Computed values

Crystal, Space group, System, Functional, Calculated direct band gap [eV]
Sn2Pb2GeSTe4, "Imm2, orthorhombic", -0.5% biaxial strain parallel to (001), HSE06@PBE, 0.939